Simulation summary

With DFT-PBE, we obtain for a neutral Ge vacancy (VGe) (site 4 of 5) in Ge5Sn (P3m1) (24-atom cell, Sn-rich growth conditions) a ΔE_f of 2.12 eV.

With DFT-PBEsol, we obtain for a neutral Si interstitial (Si_i) in Pb6SiO8 (P63mc) (30-site supercell, all Δμ = 0 relative to the elemental phases) a ΔE_f of -0.16 eV.

With WC, we obtain for a neutral Sn vacancy in MgCu4Sn (F-43m) (24-atom cell, from the pure elements) (remark: doubtful: it includes the strain energy of another functional's geometry) a ΔE_f of 2.61 eV.

Calculations on a neutral O vacancy (VO) (site 2 of 2) in HfZrGe2O8 (I-4) (24-site supercell, all Δμ = 0 relative to the elemental phases) with DFT-PBE (remark: doubtful: it includes the strain energy of another functional's geometry) yield a ΔE_f of 3.55 eV.

With DFT (LDA), we obtain for a neutral Cu interstitial (Cu_i) in In2GeSiO7 (Cm) (33-site supercell, all Δμ = 0 relative to the elemental phases) a ΔE_f of 3.00 eV.

Calculations on a neutral Ge-on-Si antisite defect (GeSi) (site 2 of 5) in GeSi5N8 (Pm) (28-site supercell, all Δμ = 0 relative to the elemental phases) with rSCAN (remark: doubtful: it includes the strain energy of another functional's geometry) yield a ΔE_f of 2.83 eV.

With SevenNet-l3i5 (machine-learned potential), we obtain for a neutral O vacancy (VO) (next to 1 Ir and 2 Ti) in titanium iridium oxide (TiIrO4) (P-421m) (24-site supercell, all Δμ = 0 relative to the elemental phases) a ΔE_f of 2.87 eV.

With DFT-PBEsol, we obtain for a neutral O vacancy (VO) (site 3 of 5) in SrTiGeO5 (P21/c) (32-site supercell, all Δμ = 0 relative to the elemental phases) a ΔE_f of 3.52 eV.

With DFT-PBEsol, we obtain for a neutral Ta vacancy (VTa) in AlTaCSi (R3m) (28-site supercell, all Δμ = 0 relative to the elemental phases) a ΔE_f of 3.71 eV.

With DFT-PBEsol, we obtain for a neutral Sn interstitial (Sn_i) in SnSi5N8 (Pm) (28-site supercell, all Δμ = 0 relative to the elemental phases) a ΔE_f of 3.90 eV.

Calculations on a neutral Cd interstitial in HgCd3S3Se (P3m1) (32-atom cell, from the pure elements) with DFT-PBEsol yield a ΔE_f of 0.88 eV.

Calculations on a neutral C vacancy (VC) (site 2 of 4) in tantalum niobium carbide (TaNb2C3) (P2/m) (24-site supercell, all Δμ = 0 relative to the elemental phases) with DFT (r2SCAN) yield a ΔE_f of 0.43 eV.